[r2SCAN + SOC] Mg₃CdTe₄ in P4̄m2, No. 115, p-type transport: Seebeck coefficient at 600 K (doping 1e+18 per cm³) = 621 μV/K, Seebeck coefficient at 600 K (doping 1e+19 per cm³) = 424 μV/K, Seebeck coefficient at 600 K (doping 1e+20 per cm³) = 232 μV/K, Seebeck coefficient at 600 K (doping 1e+21 per cm³) = 86 μV/K
[HSE06 + SOC] HgZnSe₂ in I4̄2d, No. 122, p-type transport: Seebeck coefficient at 600 K (doping 1e+18 per cm³) = 587 μV/K, Seebeck coefficient at 600 K (doping 1e+19 per cm³) = 390 μV/K, Seebeck coefficient at 600 K (doping 1e+20 per cm³) = 206 μV/K, Seebeck coefficient at 600 K (doping 1e+21 per cm³) = 85 μV/K
[r2SCAN + SOC] ZnS in P3m1, No. 156, p-type transport: Seebeck coefficient at 600 K (doping 1e+18 per cm³) = 663 μV/K, Seebeck coefficient at 600 K (doping 1e+19 per cm³) = 466 μV/K, Seebeck coefficient at 600 K (doping 1e+20 per cm³) = 274 μV/K, Seebeck coefficient at 600 K (doping 1e+21 per cm³) = 114 μV/K
[r2SCAN + SOC] BaZr(PO₄)₂ in P3̄m1, No. 164, conduction electrons: Seebeck coefficient at 600 K (doping 1e+18 per cm³) = -594 μV/K, Seebeck coefficient at 600 K (doping 1e+19 per cm³) = -397 μV/K, Seebeck coefficient at 600 K (doping 1e+20 per cm³) = -208 μV/K, Seebeck coefficient at 600 K (doping 1e+21 per cm³) = -64 μV/K
[HSE06] Er2O2S in P-3m1, electrons: Seebeck coefficient at 600 K (doping 1e+18 per cm³) = -606 μV/K, Seebeck coefficient at 600 K (doping 1e+19 per cm³) = -408 μV/K, Seebeck coefficient at 600 K (doping 1e+20 per cm³) = -220 μV/K, Seebeck coefficient at 600 K (doping 1e+21 per cm³) = -78 μV/K
[r2SCAN + SOC] InAl₇N₈ in Cm, No. 8, p-type transport: Seebeck coefficient at 600 K (doping 1e+18 per cm³) = 794 μV/K, Seebeck coefficient at 600 K (doping 1e+19 per cm³) = 596 μV/K, Seebeck coefficient at 600 K (doping 1e+20 per cm³) = 400 μV/K, Seebeck coefficient at 600 K (doping 1e+21 per cm³) = 214 μV/K
[r2SCAN + SOC] anti-NiAs-type RhB, conduction electrons (remark: The undoped crystal's own electrons and holes change the coefficient by 10 μV/K or more up to 10²¹ per cm³ at 300 K, up to 10²¹ at 600 K and up to 10²¹ at 900 K, and the second set's often at heavier doping and lower temperature too. Those values hang on the overlap, and on giving electrons and holes the same relaxation time. r2SCAN can close a real gap. HSE06 gives these bands no gap): Seebeck coefficient at 600 K (doping 1e+18 per cm³) = 0 μV/K, Seebeck coefficient at 600 K (doping 1e+19 per cm³) = 0 μV/K, Seebeck coefficient at 600 K (doping 1e+20 per cm³) = 0 μV/K, Seebeck coefficient at 600 K (doping 1e+21 per cm³) = 0 μV/K
[r2SCAN + SOC] Sr₃P₃N₇ in P2/c, No. 13, conduction electrons: Seebeck coefficient at 600 K (doping 1e+18 per cm³) = -729 μV/K, Seebeck coefficient at 600 K (doping 1e+19 per cm³) = -531 μV/K, Seebeck coefficient at 600 K (doping 1e+20 per cm³) = -335 μV/K, Seebeck coefficient at 600 K (doping 1e+21 per cm³) = -147 μV/K